First-principles data

| Crystal | Case | Theory | Remark | Result |
|---|---|---|---|---|
| a-SiCN:H (39 at.% H, Si₃₆N₂₂C₂₈H₅₄) | one HF molecule | transition-state theory on r²SCAN on r²SCAN+rVV10 geometries | not checked against measurements; the glass is a bond-switching model; may hold only below about 10^-1 Pa; for the intact gas, which may also react with the glass; uncertain by an order of magnitude or more; a real film may be far more permeable; in some cells a lower path may be missing, or the barrier is only a lower bound for its path, or the top is approximate, as no saddle converged, or what the saddle joins is unconfirmed | base-10 logarithm of the dilute-gas permeability P in mol/(m s Pa) at 25 °C, median across 5 cells -13.8 |
| a single Ru adatom on Co(0001) with Cu in a quarter of its top layer | - | transition-state theory on RPBE | not checked against measurements; the added element's arrangement is assumed | per-path rate constant for hopping in the lowest-barrier direction at 25 °C 100 s⁻¹; per-path rate constant for hopping in the lowest-barrier direction at 100 °C 12000 s⁻¹; per-path rate constant for hopping in the lowest-barrier direction at 250 °C 2.6e+06 s⁻¹; per-path rate constant for hopping in the lowest-barrier direction at 400 °C 5.3e+07 s⁻¹ |
| In-Zn-O in the amorphous phase (In:Zn at. ratio 1:3) | O atom (bonded to 4 Zn; 3.61 Å from the defect) at interstitial H (charge -1; as a hydroxyl; nearest metals Zn at 2.2 Å, Zn at 2.3 Å, Zn at 2.4 Å, Zn at 2.6 Å and In at 2.8 Å) | DFT (r2SCAN) | such values missed their lab check; a learned potential made the glass; it may ionize in a larger cell; metals trap two of the electrons, and in HSE06 such forms are almost never as stable as charge +1 | ¹⁷O C_Q 2.03 MHz; electric field gradient asymmetry parameter 0.76 |
| monoclinic (P21/c) HfO2 with Ca on 3.12% of the cation sites, compensating vacancies on 1.56% of the O sites and uncompensated vacancies on 1.56% of the O sites | stress-free, one quasi-random Hf31CaO62 cell | DFT (PBEsol) | not checked against measurements | energy difference from the polar Pca2_1 phase, E − E(Pca2_1) -48.4 meV per formula unit |
| reaction in water of the HF₂⁻ anion with the silicon nitride model compound SiF₃-NHSiH₃ to break the Si–N bond | associative pathway, 3 additional explicit waters, etchant concentration 1 mol/L | DLPNO-CCSD(T)/CBS//B3LYP-D4 plus ωB97M-V/SMD solvation | this method missed its lab check | Gibbs free energy of association of the separated reactants into the reactant complex at 25 °C 26.6 kJ/mol; ΔG for forming the first intermediate, an adduct, from the separate reactants at 25 °C -17.9 kJ/mol; Gibbs free energy of the second intermediate (adduct) relative to the separated reactants at 25 °C -3.9 kJ/mol; free energy of the Si–O bond-forming transition state TS3 relative to the isolated reactants at 25 °C 1.2 kJ/mol; free energy of adduct intermediate IM3 with respect to the isolated reactants at 25 °C -45.5 kJ/mol; Gibbs energy ΔG of the fourth TS (silicon–nitrogen bond cleavage and hydrogen transfer) relative to the separate reactants at 25 °C -24.8 kJ/mol |
| amorphous Si3N4 with 4.3 NH2 and 4.3 NH per nm² | reaction [C2H3O2]* + Hf(OiPr)4 → OiPr* + [C2H3O2]Hf(OiPr)3 (Hf(OiPr)4 = tetraisopropoxohafnium) at a full inhibitor layer of acetic acid (bound by AcOH + NH2* → C2H3O2* + NH3; 4.3 per nm²), 1.16 nm² cell | rev-vdW-DF2//r²SCAN+rVV10 | not checked against measurements; its edge-sharing tetrahedra may be unusually reactive; one patch of a glass that a learned potential made; the slab has a lower form | apparent activation energy relative to the separated reactants 1.73 eV; ΔE_rxn (separated reactants → adsorbed products) 0.13 eV; overall energy change of reaction from isolated reactants to isolated products -0.37 eV |
| gaseous ZnEt(OMe) | name: ethyl(methoxo)zinc | ωB97X-D3(BJ) | - | center–ligand internuclear distance R(Zn–C) 1.935 Å; Zn–O distance 1.778 Å; C-Zn-O bond angle 176 degrees |
| pair of neutral Mg and Cs atoms in vacuum | unrestricted formalism, lowest electronic state obtained | scalar-relativistic CCSD(T) | unlike r2SCAN's | number of excess majority-spin electrons at a distance of 0.9 Å 1 |
| SiH₂Cl₂ on Br-covered, Si-terminated TiSi₂(111) (C54 phase, Br coverage 8.8 nm⁻²) | 1.36 nm² surface supercell | r²SCAN+rVV10//rev-vdW-DF2 | the same calculation in rev-vdW-DF2 missed its lab check on clean surfaces; the surface itself rearranges; the layer rearranges into a lower form than its reference; the search may have missed a lower arrangement of the layer; may include a further rebuilding of the surface; the layer is metastable | E_ads (negative if bound) -0.32 eV |
| pseudomorphic Pd on Au(110) | - | rev-vdW-DF2 | the same calculation in r2SCAN+rVV10 missed its lab check on wetting | incremental formation energy per atom of layer 1 vs. unstrained bulk metal (negative values indicate wetting) 0.19 eV; per-atom energy of added monolayer 2 with the unstrained bulk metal as zero 0.25 eV; per-atom energy of added monolayer 3 with the unstrained bulk metal as zero 0.05 eV; γ(1 ML/substrate) − γ(bare substrate), with μ_metal = E_bulk 0.25 J/m2; energy released per atom on forming the first monolayer from free gas-phase atoms (positive if exothermic) 3.84 eV; energy per atom to bury the first monolayer beneath the top substrate layer -0.26 eV |
| the reaction Al(CH3)2* + WO2Cl2* → Al(CH3)2Cl* + WO2Cl* on W(110) | - | rev-vdW-DF2 | this method missed its lab check; a pose with a barely broken bond is lower; only an estimate, as no saddle converged | energy barrier measured from the isolated adsorbed reactants 0.09 eV |
| a-InGaZnO (In:Ga:Zn = 2:1:2) | In atom (with a share of the trapped electrons; neighbours O at 2.10, 2.23, 2.36 and 2.37 Å; nearest metal Zn at 2.81 Å; 5.36 Å from the defect) at interstitial H (charge -1; as a hydroxyl; nearest metals Ga at 2.5 Å, Ga at 2.6 Å, Zn at 2.7 Å, Zn at 2.7 Å and Zn at 3.0 Å) | DFT (r2SCAN) | such values missed their lab check, which had only other elements; a learned potential made the glass; it may ionize in a larger cell; metals trap two of the electrons, and in HSE06 such forms are almost never as stable as charge +1; includes a lasting rearrangement of the glass | ¹¹⁵In NQCC (C_Q) -314 MHz; electric field gradient asymmetry parameter 0.61 |